DFT results

With r²SCAN, we obtain for a C-for-N substitution (next to 4 Ti and 2 Zr) in ZrTi₂MoN₂ (P2/m) (1 out of 8) a N(E) within ~0.4 eV of E_F of 0.496 states/eV per atom.

With GGA-PBEsol, we obtain for neutral Cu in an interstitial position in Mn₂ZnO₆ (P3̄1m) (27-site supercell) (remark: doubtful) a N(E) within ~0.4 eV of E_F of 0.376 states/eV per atom, a spin polarization near the Fermi level of 83.65 %, a net μ_spin per cell of 13 μ_B and a largest atomic spin magnetic moment of 2.218 μ_B.

With LDA, we obtain for an Os-for-Fe substitution in MgHfFe₄ (F4̄3m) (1 out of 16) a N(E) within ~0.4 eV of E_F of 0.856 states/eV per atom, a spin polarization near the Fermi level of 0.12 %, a net μ_spin per cell of 20.95 μ_B and a largest atomic spin magnetic moment of 1.579 μ_B.

With HSE, we obtain for a Bi-for-Ge substitution (site 3 of 6) in Ge₆Si₃C (Cm) (1 out of 18) a N(E) within ~0.4 eV of E_F of 0.153 states/eV per atom.